{"compound": "monoclinic Pb₆OTe₅", "space_group": "C2/m", "system": "under biaxial strain of +1.2% in the (001) plane", "method": "GGA-PBEsol", "computed band gap [eV]": 0.55}
{"compound": "tetragonal Ce₃HfO₈", "space_group": "P4/mmm", "method": "HSE06 hybrid DFT", "computed band gap [eV]": 3.37}
{"compound": "Nb4Te3", "space_group": "R-3m", "method": "LAK", "computed band gap [eV]": 0.00}
{"compound": "trigonal HfMo₅CN₅", "space_group": "P3m1", "system": "-4.5% biaxial strain in (11-20), no Poisson relaxation", "method": "r2SCAN meta-GGA", "computed band gap [eV]": 0.00}
{"compound": "monoclinic CoNi₃Ge₂Si₂", "space_group": "Pm", "system": "+2.25% [001]/[010] shear strain", "method": "r2SCAN+SOC", "computed band gap [eV]": 0.00}
{"compound": "monoclinic HfSSe", "space_group": "C2/m", "method": "HSE06 hybrid DFT", "computed band gap [eV]": 1.09}
{"compound": "ferroelectric SnPS₃", "method": "HSE06 hybrid DFT", "computed band gap [eV]": 2.61}
{"compound": "orthorhombic Zr₃SiO₈", "space_group": "Amm2", "method": "HSE06 hybrid DFT", "computed band gap [eV]": 5.07}
{"compound": "trigonal InGa₃Te₄", "space_group": "P3m1", "method": "r2SCAN meta-GGA", "computed band gap [eV]": 0.30}
{"compound": "orthorhombic Ba₂CaAs₂", "space_group": "Cmc2₁", "system": "under biaxial strain of +1.2% in the (001) plane", "method": "HSE06@PBE", "computed band gap [eV]": 1.60}
{"compound": "orthorhombic TaNbO₅", "space_group": "Pmn2₁", "system": "+3% strain along the [001] axis, no transverse cell relaxation", "method": "r2SCAN meta-GGA", "computed band gap [eV]": 2.50}
{"compound": "orthorhombic RbB₂C₆", "space_group": "Amm2", "method": "r2SCAN meta-GGA", "computed band gap [eV]": 0.00}
{"compound": "rhombohedral WSTe", "space_group": "R3m", "method": "PBE+D3(BJ)", "computed band gap [eV]": 0.51}
{"compound": "tetragonal Cs₂LiAsI₆", "space_group": "P4/mmm", "system": "under biaxial strain of +3% in the (001) plane", "method": "PBE+D3(BJ)", "computed band gap [eV]": 0.00}
{"compound": "WSSe", "system": "sheet, -0.75% uniaxial strain along a shortest lattice vector", "method": "HSE06 hybrid DFT", "remark": "doubtful: the step to a band edge, which was taken from another method's bands, may not hold here", "computed band gap [eV]": 2.42}
{"compound": "trigonal Cd₃S₂Se", "space_group": "P-3m1", "method": "HSE06+D3(BJ)", "computed band gap [eV]": 0.68}
{"compound": "monoclinic GeSiO₄", "space_group": "P2₁", "system": "under biaxial strain of -0.75% in the (001) plane", "method": "mBJ", "computed band gap [eV]": 6.38}
{"compound": "rhombohedral Sn₂Ge₅Si", "space_group": "R3m", "method": "GGA-PBE", "computed band gap [eV]": 0.00}
{"compound": "BiSbSeTe₂", "system": "freestanding sheet, uniaxially strained by -3% along a shortest lattice vector", "method": "GGA-PBE", "computed band gap [eV]": 0.71}
{"compound": "BaCaTi2O6", "space_group": "P4/mmm", "system": "+1% uniaxial strain along [001]", "method": "r2SCANh", "computed band gap [eV]": 3.04}
{"compound": "trigonal Sn₃Si", "space_group": "P3m1", "method": "HSE03", "remark": "doubtful: the step to a band edge, which was taken from another method's bands, may not hold here", "computed band gap [eV]": 0.18}
{"compound": "rhombohedral Ru₄GeSi₃", "space_group": "R3", "system": "under biaxial strain of -2% in the (0001) plane", "method": "DFT-LDA", "remark": "doubtful: the gap is so narrow that the bands may be crossed or inverted", "computed band gap [eV]": 0.11}
{"compound": "rhombohedral HfZrNi₂Sn₂", "space_group": "R3m", "system": "under biaxial strain of +1.5% in the (11-20) plane", "method": "GGA-PBE", "computed band gap [eV]": 0.29}
{"compound": "orthorhombic In₃Na₅O₄", "space_group": "Pmm2", "system": "uniaxially strained by +1% along [010]", "method": "r2SCAN+D3(BJ)", "computed band gap [eV]": 0.00}
{"compound": "orthorhombic Na₂Si₂O₅", "space_group": "Ccc2", "system": "under biaxial strain of -0.5% in the (001) plane", "method": "HSE06@PBE", "computed band gap [eV]": 6.30}
{"compound": "orthorhombic tridymite (SiO₂)", "space_group": "C222₁", "system": "uniaxially strained by +1.5% along [010]", "method": "HSE06+D3(BJ)-ATM", "computed band gap [eV]": 7.34, "measured": "unstrained SiO2 (phase not stated): band gap = 9.0 eV (indirect)"}
{"compound": "hexagonal Be₃La₂P₄", "space_group": "P-6m2", "system": "under biaxial strain of -0.75% in the (0001) plane", "method": "PBE+D3", "computed band gap [eV]": 0.00}
{"compound": "monoclinic HfZr₃O₈", "space_group": "Pm", "system": "under biaxial strain of -1.2% in the (001) plane", "method": "HSE06@PBE", "computed band gap [eV]": 6.26}
{"compound": "M'-LuTaO4", "space_group": "P2/c", "system": "+2% biaxial strain in the (001) plane", "method": "GGA-PBEsol", "computed band gap [eV]": 4.06}
{"compound": "tetragonal Ba₂SrHf₃O₉", "space_group": "P4/mmm", "method": "r2SCAN meta-GGA", "computed band gap [eV]": 4.23}
{"compound": "Cs2LiBiCl6", "space_group": "Fm-3m", "method": "optB88-vdW", "computed band gap [eV]": 3.59}
{"compound": "cubic MgZn", "space_group": "Pm-3m", "system": "fixed AgZn cell", "method": "GGA-PBEsol", "computed band gap [eV]": 0.00, "measured": "unstrained MgZn (oP4 (AuCd type), Pmma): band gap = 0 eV (a metal, no gap)"}